| formula | space group | case | functional | remark | result |
|---|---|---|---|---|---|
| single Pb atom on free-standing monolayer 1H-MoTe2 with one Te of the top layer substituted by O | - | where it lands from below | r2SCAN+rVV10 | this method missed its lab check | height above the mid-plane of the sheet -4.61 angstrom |
| Ta(110) + 3.3 Cl/nm² (adsorbed on the bare surface) | - | 0.92 nm² cell | r2SCAN+rVV10 | - | broken backbonds per supercell 0 |
| reaction Si2Cl6* → 2 SiCl3* on Si-terminated IrSi(011) (axes b < a < c) precovered with 7.6 Si per nm² | - | 1.57 nm² cell | optB88-vdW//rev-vdW-DF2 | the same calculation in rev-vdW-DF2 missed its lab check on clean surfaces' barriers; only an estimate, as no saddle converged; the clean surface's value is doubtful; it binds differently on the clean surface | change in transition-state energy from the clean surface, with both energies relative to the gas 0.11 eV |
| OH-terminated m-ZrO2(-111) (4.5 bridging OH nm⁻²) | - | C atom (bonded to 2 H and 2 C) of intact adsorbed Si(nPr)Cl3, coverage 0.75 per nm² | r2SCAN+rVV10 | partly dissociated, with a bond stretched by over 18%; at best metastable, as a reacted form is lower; a bond of the surface opens | d_min(C–H) 1.09 angstrom; longest C-H bond distance 1.10 angstrom; bond length d(C-C) 1.52 angstrom; vertical distance above the highest heavy atom of the adsorbate-free surface 3.7 angstrom |
| the reaction Rh(acac)(CO)2* → Rh(acac)(CO)* + CO* on Rh(211) precovered with 5.6 CH3 per nm² | - | 1.78 nm² cell, acac: acetylacetonate | harmonic transition-state theory on r2SCAN+rVV10//rev-vdW-DF2 | the same calculation in rev-vdW-DF2 missed its lab check on clean surfaces' barriers; the slab's lower magnetic state isn't used; may be too fast, as any rise to the separated fragments isn't counted | log10(k_f/s⁻¹) at 200 °C 11.2; log10(k_f/s⁻¹) at 300 °C 11.6; log10(k_f/s⁻¹) at 400 °C 11.8; common logarithm of the reaction probability per surface collision from the gas phase at 300 °C, layer blocking not included 0.0 |
| 3C polytype of SiC (F-43m) with manganese substituting for 3.12% of the carbon at a dopant density of 1.5×10²¹ cm⁻³ | - | periodic array of neutral dopants, at the undoped r2SCAN lattice, site symmetry m, no spin-orbit coupling | HSE06 on r2SCAN geometries | not checked against measurements; another form is close in energy, and other methods may prefer it | change in VBM energy due to doping, with the host atom cores as reference -0.190 eV; Bloch character retained by the valence band edge 58 %; Mn-projected weight of the valence-band edge 20 %; spin splitting at the top of the valence band (E_minority − E_majority) -0.285 eV; doping-induced conduction band edge shift (aligned at the host cores) 0.242 eV; spectral weight P_Km(k) of the conduction band edge state 75 % |
| first-order saddle point of the gas-phase OAT reaction IrH(PF3)3 + N2O -> IrH(O)(PF3)3 + N2 | - | singlet path | ωB97X-D3(BJ) | - | imag. freq. (abs. value) 882 1/cm; sum of Hirshfeld charges on the atoms of the first reactant 0.01 e |
| Si–B scission in SiF3–BH3⁻ by OH⁻ in aqueous solution (cluster model for boron-doped Si) | - | 3 further explicit waters, etchant at 1 mol/L, associative path | ωB97M-V/SMD//B3LYP-D4 | this method missed its lab check; continuum solvation is poor at so high a charge | ΔG‡(25 °C, largest rise from reactants or any earlier minimum) 114.9 kJ/mol; log10(k_Eyring/s⁻¹) per bond at 25 °C with 1 mol/L etchant -7.3; log k_2 (Eyring, per bond, k_2 in M⁻¹ s⁻¹, 25 °C, infinite dilution) -7.3 |
| cleavage of the Y–O bond by HCl in water for the Y(OH)F(H2O)-OY(OH)2(H2O) cluster model of Y2O3 | - | 3 further explicit waters, etchant at 1 mol/L, its parts already together, a path on which the metal first binds the new group | PBE0-D3(BJ)/SMD//B3LYP-D4 | this method missed its lab check; the metal has fewer neighbors than in many solids, so may react far more easily than its film; the metal may hold too few waters; ωB97M-V's barriers on metals are below measured ones; forms with a further bridge, which can be much lower, were left out | ΔG‡(25 °C, largest rise from reactants or any earlier minimum) 46.4 kJ/mol; log10 of the reaction rate per bond in 1/s from the Eyring equation at 25 °C with the preassociated etchant complex at 1 M 4.7 |
| wurtzite gallium mononitride | P6_3mc, no. 186 | complex of a Mn-on-Ga substitution and the N self-interstitial (Mn_Ga–N_i), charge +1, spin 2, about Cs symmetry, nucleus: Ga with 4 N at 1.94 to 1.97 Å, 3.16 Å from the atom with the most spin, mean of 2 alike | PBEsol on HSE06 geometries | a state with opposed spins is lower; not HSE06's ground state; the sign means little, as η is near 1 | nuclear quadrupole coupling constant (NQCC) of gallium-69 6.68 MHz |
| α-cristobalite SiO2(101) with 4.9 single silanols per nm² | - | band of the Ga-O stretch of O bonded to Ga and Hf (mixed with the bend of OH bonded to Hf; the lower in wavenumber of 2 such; 2 modes per cell) at the reacting site after the step Hf-O-H* + GaMe3 → Hf-O-GaMe2* + CH4 (earlier: HfCl4 binds at O-H and loses Cl as HCl, then H2O replaces the grafted group's Cl with OH, releasing HCl (three times)), 1.6 nm² cell | r2SCAN+rVV10 | the product may have lower forms | average length of the stretching bonds 1.917 angstrom; longitudinal interatomic force constant (Cartesian IFC) of the bond 8.7 eV/Å² |
| Ga7AlAs8 (gallium aluminum arsenide) | F-43m, no. 216 | Sr-on-Ga substitution (Sr_Ga), an ordered alloy, on the 24g site with 4 As neighbours at a mean 2.46 Å | r2SCAN with HSE06 band edges | spin-orbit coupling matters here, and is left out; this method missed its lab check | (1-/0) CTL above the VBM 0.47 eV; (1-/0) CTL below the CBM 1.01 eV |
| Mn in place of Ti paired with a vacancy of O at the head-to-tail 90° domain wall on (101) in tetragonal PbTiO3 | - | charge 0, defect at (0.5, 0.5, 0.5) and (0.5, 0.5, 1) of the non-polar parent's cell, one defect per 89 Å² of wall | r2SCAN on r2SCAN+rVV10 geometries | not checked against measurements; a lower bound | ΔE_barrier for the DW to pass the defect, overall, easier direction 0.119 eV; highest overall energy barrier for domain-wall motion past the defect in the harder direction 0.870 eV; clean-wall barrier for an equal wall area 0.047 eV |
| an O vacancy with added 2 H near the interface of monoclinic HfO2(001) on amorphous SiO2 | - | 2.0 Å into the amorphous SiO2 from interface 1 | HSE06 | one site in one model | M_tot (spin) for charge state 0 0.00 μ_B |
| AlN(10-10), with one OH on each top Al and one H on each top N | - | band of the Al-O stretch of OH bonded to Al (mixed with the bend of OH bonded to Al; motion of the slab's own bonds; 4 modes per cell) at the reacting site before the step O-H* + MoO2Cl2 → O-MoO2Cl* + HCl, 0.9 nm² cell | rev-vdW-DF2 | - | average length of the stretching bonds 1.752 angstrom |
| TiN(001)/a-SiO2/TiN(001) (+1.7 O/nm²) | - | Ti atom (bonded to 1 H at 1.74 Å and 6 N at 2.13 to 2.19 Å; bonded to the added H; 2.2 Å into the electrode from the electrode's outer plane) at interstitial H (3.2 Å into the electrode from the electrode's outer plane) in a stack | r2SCAN | one small model of the interface | q_Bader(Ti) in the ground state 1.77 e |
| amorphous indium gallium zinc oxide with an atomic ratio of In:Ga:Zn = 4:1:1 | - | O atom (bonded to 3 In; 3.67 Å from the defect) at interstitial H (charge -1; as H on metal; nearest metals Ga at 1.6 Å, In at 2.0 Å, In at 3.1 Å, In at 3.3 Å and In at 3.4 Å) | HSE06 on r2SCAN geometries | such values missed their lab check; a learned potential made the glass; usually not the lowest form at this charge; includes a lasting rearrangement of the glass | ¹⁷O quadrupolar coupling constant C_Q 5.37 MHz |
| CdTe (F-43m) with Br on 3.12% of the Te sites (4.5×10²⁰ cm⁻³) | - | periodic array of neutral dopants, at the undoped r2SCAN+rVV10 lattice, no spin-orbit coupling | LAK on r2SCAN geometries | the same calculation in HSE06 missed its lab check | shift of the absorption onset to higher energy on filling the rigid bands of the undoped host with as many electrons 1.079 eV; optical effective mass of the undoped host in the rigid-band approximation at the same electron concentration 0.356 m_e; bare plasma energy for the same number of electrons in the rigid bands of the undoped host 1.32 eV |
| ZB ZnO containing 4.17% lithium and 4.17% scandium (cation basis) | - | stress-free, one quasi-random Zn44Li2Sc2O48 cell | r2SCAN | not checked against measurements | relative energy (wurtzite phase = 0) 28.4 meV per formula unit |
| amorphous indium gallium zinc oxide with an atomic ratio of In:Ga:Zn = 2:1:2 | - | O atom (bonded to 2 In and 1 Zn; 3.48 Å from the defect) at interstitial H (charge +1; as a hydroxyl; nearest metals Zn at 2.4 Å, In at 2.7 Å, In at 2.7 Å, In at 2.8 Å and Zn at 2.9 Å) | LAK on r2SCAN geometries | such values missed their lab check; a learned potential made the glass | ¹⁷O quadrupolar coupling constant C_Q 4.23 MHz |
| the reaction Ru(C6H6)* → Ru* + C6H6* on Al/Ru-terminated RuAl(110) | - | - | r2SCAN+rVV10//rev-vdW-DF2 | the same calculation in rev-vdW-DF2 missed its lab check; the slab's lower magnetic state isn't used | activation energy from the adsorbed reactant 1.02 eV |
| gas-phase dissociative ionization e⁻ + ZrCl3(NMe2) → ZrCl3 + NMe2⁺ (rearranged) + 2 e⁻ | - | - | B2GP-PLYP-D3(BJ)//ωB97X-D3(BJ) | not checked against measurements | thermochemical onset at 0 K 9.73 eV |
| amorphous indium-zinc oxide (2:1 In:Zn) | - | O atom (bonded to 4 In; 3.27 Å from the defect) at an O vacancy with one H 4.4 Å away (charge -1; as H on metal; the missing O was bonded to 2 In and 2 Zn; the metals nearest to the vacant site are In at 1.8 Å, In at 2.0 Å, Zn at 2.2 Å, Zn at 3.2 Å and In at 3.5 Å) | r2SCAN | such values missed their lab check; a learned potential made the glass; the structure isn't a minimum in HSE06; it may ionize in a larger cell; metals trap two of the electrons, and in HSE06 such forms are almost never as stable as charge +1 | ¹⁷O quadrupolar coupling constant C_Q 1.54 MHz; EFG asymmetry parameter η 0.10 |
| the reaction SiH2I2* → SiHI2* + H* on Si-terminated CoSi2(111) precovered with 3.4 acac per nm² | - | 1.49 nm² cell, acac: acetylacetonate | harmonic transition-state theory on optB88-vdW//rev-vdW-DF2 | the same calculation in rev-vdW-DF2 missed its lab check on clean surfaces' barriers; the surface itself rearranges; the layer rearranges into a lower form than its reference; the layer has a lower arrangement that the search missed; counts from the reactant's rearranged layer; the top may be too high, as its layer is in a higher form than the reactant's | log10(k_f/s⁻¹) at 200 °C 4.1; log10(k_f/s⁻¹) at 300 °C 5.6; log10(k_f/s⁻¹) at 400 °C 6.6 |
| AlI4(ads) → AlI3(ads) + I(ads) on Al/Cu-terminated θ-CuAl2(101) | - | - | optB88-vdW//rev-vdW-DF2 | the same calculation in rev-vdW-DF2 missed its lab check | activation energy from the adsorbed reactant 0.34 eV |
| substrate-free TiO2 film (tetragonal rutile, P42/mnm) with (110) orientation and 6 layers of cations | - | 2×1 cell, bare, doped with 1 Zr for Ti per 38 Å² cell, dopants in the second cation layer | PBEsol on r2SCAN+rVV10 geometries | the same calculation in r2SCAN+rVV10 missed its lab check | segregation energy from the film's middle (negative if favorable) -0.040 eV per Zr |
| substrate-free TiO2 film (tetragonal rutile, P42/mnm) with (110) orientation and 6 layers of cations | - | 2×1 cell, bare, doped with 2 Lu for Ti and 1 O vacancy per 38 Å² cell, dopants in the outermost cation layer | r2SCAN+rVV10 | not checked against measurements | average change in bond vectors upon doping, cation layer 1 counted from the surface near the dopants 1.09 angstrom; average change in bond vectors upon doping, cation layer 2 counted from the surface near the dopants 0.28 angstrom; average change in bond vectors upon doping, cation layer 3 counted from the surface near the dopants 0.10 angstrom; average change in bond vectors upon doping, cation layer 4 counted from the surface near the dopants 0.05 angstrom; average change in bond vectors upon doping, cation layer 5 counted from the surface near the dopants 0.03 angstrom; average change in bond vectors upon doping, cation layer 6 counted from the surface near the dopants 0.01 angstrom |
| La replacing Al at the 180° (10-10) DW in wurtzite-phase AlN | - | the zigzag inversion boundary IDB*, charge 0, one defect per 185 Å² of wall | PBEsol on r2SCAN+rVV10 geometries | not checked against measurements; a deeper place may be missing | defect-to-DW binding energy (positive means attraction) 0.057 eV |
| a-GeSe2 | - | reaction Se-Se + CH3OH → Se-OCH3 + H-Se of one molecule with one Se-Se bond, at one 2.38 Å bond picked for a low transition state, with the attacked Se bonded to 1 Ge and 1 Se, and the leaving Se to 1 Ge and 1 Se at an angle of 96° to the bond, at the transition state | r2SCAN+rVV10 | a learned potential made the glass; a higher saddle may lie on the way | imag. freq. (rest of host fixed) 143 1/cm; internuclear distance r(Se–Se), attacked atom to leaving atom 3.91 angstrom; Se–O distance (attacked atom to the molecule's O) 1.93 angstrom; r(O_mol···H_transferred) 1.26 angstrom; distance of the transferred hydrogen atom from the leaving selenium atom 1.67 angstrom |
| diplatinum silicide | I4/mmm, no. 139 | complex of an interstitial O atom and a Si-site vacancy (O_i–V_Si), in a hole beside the vacant site | r2SCAN | not checked against measurements | formation energy above that of the most favorable O site, at the Pt-rich extreme where the formation energy of a native defect falls to zero 0.00 eV; formation energy above that of the most favorable O site, at the Si-rich extreme where the formation energy of a native defect falls to zero 4.54 eV; defect formation energy relative to the lowest-energy O site, with chemical potentials halfway between their extremes 2.26 eV |
| aqueous [Cd(C10H12N2O8)(H2O)]²⁻ | - | pentagonal bipyramidal, singlet, ligand bound by 2 amine N and 4 carboxyl O; ligand, in any protonation state: ethylenediaminetetraacetate | ωB97M-V/SMD//B3LYP-D4 with 12 explicit outer waters | - | sum of IAO charges on the outer-shell water molecules -0.65 e |
| thermal Ni(Me-amd)2/NH3/H2 ALD process for Ni on Ni(111) | - | doses: 10 Pa for 2 s then 100 Pa for 10 s then 100 Pa for 10 s, with 5 s purges, Me-amd: N,N'-dimethylacetamidinate | a mean-field microkinetic model on r2SCAN+rVV10//rev-vdW-DF2 (worse than guessing on published processes) | this model missed its lab check; the model has no sink for the precursor's carbon, so any that stays limits growth; no sign that the precursor is stable | ALD window upper limit (scan range 50–400 °C) 400 °C |